{"formula": "cyclo[CH(SiCl2)CHCHCHCH] adsorbed on Si/Ti-terminated Ti5Si3(0001)", "xc": "optB88-vdW//rev-vdW-DF2", "remark": "the same calculation in rev-vdW-DF2 missed its lab check; the program warned about an electronic state; some starts fell apart, so it may be short-lived", "E_form using HCl, SiH4, CH4 and H2 gases as references [eV]": 1.30}
{"formula": "CHOH on the Ru(10-15) surface at a trimethylenemethane precoverage of 2.2 nm⁻²", "case": "1.35 nm² cell, tmm: trimethylenemethane", "xc": "RPBE//rev-vdW-DF2", "remark": "the same calculation in rev-vdW-DF2 missed its lab check on clean surfaces; the layer rearranges into a lower form than its reference; the layer has a lower arrangement that the search missed; the search may have missed a lower arrangement of the layer", "formation energy (gas-phase references: CH4, H2O, H2) [eV]": 1.61, "change in adsorption energy relative to the clean surface (positive = weaker binding) [eV]": 0.11}
{"formula": "CH2 adsorbed on Ru/Si-terminated CsCl-type RuSi(110) precovered with 8.2 CH3 per nm²", "case": "0.97 nm² cell", "xc": "rev-vdW-DF2", "remark": "this method missed its lab check on clean surfaces; the surface itself rearranges", "ΔE_f [CH4(g)/H2(g) reference] [eV]": 1.53, "change in adsorption energy relative to the clean surface (positive = weaker binding) [eV]": 0.27}
{"formula": "SiH3 on the Si-terminated PtSi(011) surface (axes b < a < c) with a precoverage of 10.1 F per nm²", "case": "1.58 nm² cell", "xc": "rev-vdW-DF2", "remark": "this method missed its lab check on clean surfaces; the surface itself rearranges; the layer rearranges into a lower form than its reference; an adsorbed state may be short-lived; may include a further rebuilding of the surface", "ΔE_f [SiH4(g)/H2(g) reference] [eV]": -0.54, "change in adsorption energy relative to the clean surface (positive = weaker binding) [eV]": 0.36}
{"formula": "cyclo[C(O)CCHCHCCCH2CH2] adsorbed on Ir(100)", "xc": "optB88-vdW//rev-vdW-DF2", "remark": "the same calculation in rev-vdW-DF2 missed its lab check", "formation energy (gas-phase references: H2O, CH4, H2) [eV]": 7.29}
{"formula": "iPr-amd adsorbed on Al/Cu-terminated θ-CuAl2(101)", "case": "iPr-amd: N,N'-diisopropylacetamidinate", "xc": "optB88-vdW//rev-vdW-DF2", "remark": "the same calculation in rev-vdW-DF2 missed its lab check", "formation energy (gas-phase references: CH4, NH3, H2) [eV]": 4.89}
{"formula": "Al(N(CH3)2)(acac) adsorbed on Al-terminated NiAl(100)", "case": "acac: acetylacetonate", "xc": "r2SCAN+rVV10//rev-vdW-DF2", "remark": "the same calculation in rev-vdW-DF2 missed its lab check", "ΔE_f (vs. Al(s), CH4(g), H2O(g), NH3(g), H2(g)) [eV]": 2.58}
{"formula": "interstitial Si near the interface of HfO2/SiO2 on Si(001)", "case": "2.2 Å into the amorphous SiO2 from interface 2, the first interface of SiO2 with HfO2, bonded to 4 O at charge +2, bonded to 2 O at charge 0, Fermi level at the VBM of Si, against Si", "xc": "r2SCAN", "remark": "one site in one model; includes a wider rearrangement of the stack; the defect moves or rebonds away from this site; not checked against measurements", "defect formation energy in charge state 0 [eV]": 2.25}
{"formula": "CH3N(CH)CH3(ads) on RuAl(110) with Al/Ru termination", "xc": "r2SCAN+rVV10//rev-vdW-DF2", "remark": "the same calculation in rev-vdW-DF2 missed its lab check; the slab's lower magnetic state isn't used", "formation energy (gas-phase references: CH4, NH3, H2) [eV]": 2.49}
{"formula": "Cl_O in amorphous Ga-Zn oxide (Ga:Zn = 1:2)", "case": "at an O site originally bonded to Ga at 1.85 Å, Zn at 2.01 Å, Zn at 2.01 Å, Zn at 2.10 Å, Fermi level at the conduction band minimum, against ½Cl2 and ½O2", "xc": "HSE06", "remark": "a learned potential made the glass; not checked against measurements; one site in one model; may include the glass's own relaxation; the ion has left its site, so it's more like an interstitial near a neutral vacancy", "formation energy in charge state -1 [eV]": 2.10}
{"formula": "O interstitial in amorphous In-Ga-Zn-O (In:Ga:Zn = 4:1:1)", "case": "at a site where it rests at charge 0 as a peroxide ion, with O bonded to In at 2.15 Å, In at 2.37 Å, and O bonded to In at 2.15 Å, In at 2.28 Å, In at 2.38 Å, Fermi level at the conduction band minimum, against ½O2", "xc": "HSE06 (relaxed in HSE06)", "remark": "a learned potential made the glass; not checked against measurements, and a related check on crystals missed; one site in one model; includes a lasting rearrangement of the glass", "formation energy in charge state -1 [eV]": 0.25, "formation energy in charge state -2 [eV]": -0.85}
{"formula": "an interstitial N2 molecule in amorphous In-Ga-Zn oxide (In:Ga:Zn = 1:1:2)", "case": "at a site beside a void where it rests at charge 0 as an N2 molecule, with N bonded to no metal, and N bonded to no metal, Fermi level at the conduction band minimum, against N2 gas", "xc": "HISS", "remark": "a learned potential made the glass; not checked against measurements; without dispersion; one site in one model", "formation energy in charge state 0 [eV]": 0.86}